Crystal & System & Functional & Remark & Result \\
\hline
H-covered, 2×2-reconstructed In0.5Ga0.5P(001) surface & reaction SiH4(g) + H* → SiH3* + H2(g) (exchange with a surface group; the molecule's H atom bonds to the surface group's H atom, and the rest of the molecule stays on the surface) at a surface P atom, dimers with one H each, 1.28 nm² simulation cell & rev-vdW-DF2//r2SCAN+rVV10 & not checked against measurements; one random arrangement of the alloy & adsorption energy of the reactant before it reacts (negative values mean binding) -0.26 eV; ΔE_rxn from the separated reactants to the separated products 0.09 eV; reaction energy excluding product desorption (separated reactants to adsorbed products) 0.02 eV; E_des (product) 0.07 eV \\
O-vacancy defect near the interface of an amorphous HfO2 film on amorphous In2O3 & a-In2O3, 4.2 Å from interface 2, 4-In-bonded site, EF at a-In2O3 VBM, chemical potential from the O2 molecule & hybrid DFT (HSE06) & one site in one model; the defect moves or rebonds away from this site; not converged with the cell's size; a lower structure may be missing; not checked against measurements & ΔEf, charge state +2 -3.76 eV \\
amorphous multicomponent oxide with In, Ga and Zn cations in a mole ratio of 2:1:3 & In atom (with a share of the trapped electrons; neighbours O at 2.17, 2.20, 2.38 and 2.52 Å; nearest metal Zn at 2.80 Å; 1.74 Å from the defect) at an O vacancy (charge 0; the missing O was bonded to 1 In, 1 Ga and 2 Zn; nearest metals Zn at 1.7 Å, In at 1.7 Å, Ga at 2.0 Å, Zn at 2.4 Å and Zn at 3.5 Å) & LAK ΔSCF on r2SCAN geometries & not checked against measurements; a learned potential made the glass; it may ionize in a larger cell; includes a lasting rearrangement of the glass & EB(In 3d) − ⟨EB(In 3d, defect-free film)⟩ -0.48 eV \\
gaseous SiMe2(iPr) & name: isopropyldimethylsilicon & r2SCAN-D4//ωB97X-D3(BJ) & not checked against measurements & vertical ionization energy 7.17 eV; IE_ad 6.18 eV; EA_vert 0.17 eV; vertical detachment energy of the anion 1.33 eV \\
electron-induced heterolytic cleavage SO3 → SO2⁺ + O⁻ in the gas phase & - & ωB97M-V//ωB97X-D3(BJ) & not checked against measurements & reaction threshold energy from thermochemistry at 0 K 14.33 eV \\
reactant complex of the gas-phase reaction Al(CH3CH(CH3)O)(CH3)2 + cyclo[CH2SiH2CH2SiH2] → Al(CH2SiH2CH2SiH2CH3)(CH3CH(CH3)O)(CH3) & singlet; second reactant: a molecular model of a carbosilane ring of two Si; surface modeled: a low-k organosilicate & ωB97M-V//ωB97X-D3(BJ) & not checked against measurements & ΔH_298 with respect to the isolated reactants -28.3 kJ/mol \\
amorphous In-Zn-O with In:Zn = 1:2 & O atom (bonded to 2 In and 2 Zn; 2.80 Å from the defect) at an O vacancy (charge +2; the missing O was bonded to 4 In; nearest metals In at 2.4 Å, In at 2.4 Å, In at 2.5 Å, In at 2.7 Å and Zn at 3.0 Å) & DFT (r2SCAN) & not checked against measurements; a learned potential made the glass; the structure isn't a minimum in HSE06; without the cell's charged background, about 0.2 eV higher per unit of positive charge; with the core hole its sign may differ & O 1s BE shift (initial state only) vs. mean O BE of the defect-free film 0.48 eV; change in the atom's initial-state O 1s binding energy on introducing the defect 0.06 eV \\
F-terminated m-HfO2(-111) (18.3 F nm⁻²) & reaction HfCl4* → Hf vacancy + HfCl4(g) at a top Hf atom (originally bonded to already come out onto the surface, 6.3 Å from its site, and has 6 F), reconstructed surface, 1.31 nm² cell & rev-vdW-DF2//r2SCAN+rVV10 & not checked against measurements; a state may be metastable; includes a rearrangement of the surface; the surface has many rebuilt forms, and lower ones may exist; the surface is metastable, as it has a lower form & etch product desorption energy 1.73 eV \\
isolated neutral Se–Sn atom pair & lowest-energy electronic solution found, head-on encounter, energy as ECM & scalar-relativistic r2SCAN & not checked against measurements & apsis of the collision at 1000 eV 0.664 Å; apsis of the collision at 3000 eV 0.470 Å \\
non-polar orthorhombic (Pbcn) Hf0.5Zr0.5O2 with Ce on 6.25% of the cation sites & clamped to the polar phase's (001) plane at 0% biaxial strain, in its own lowest orientation, one quasi-random Hf15Zr15Ce2O64 cell & r2SCAN+rVV10 & - & mean qB(Ce) 2.44 e; mean qB(Hf) 2.74 e; mean qB(Zr) 2.70 e; mean qB(O) -1.35 e \\
heavily germanium-doped InP (F-43m, 1.2×10²¹ dopant atoms/cm³ on 6.25% of the phosphorus sites) & periodically repeated neutral impurity, at the pure host's r2SCAN+rVV10 lattice constants, SOC not included & DFT (r2SCAN) & not checked against measurements & Fermi energy measured down from the top of the valence band in the dopant-free host with as many holes and a uniform neutralizing background 0.271 eV \\
gas-phase reaction HfCp2Cl2 + SiH3NHSiH3 → Hf(N(SiH3)2)CpCl2 + CpH & second reactant: a molecular model of an imide bridge; surface modeled: silicon nitride & r2SCAN-D4//ωB97X-D3(BJ) & not checked against measurements & ΔrH(298 K) 45.8 kJ/mol \\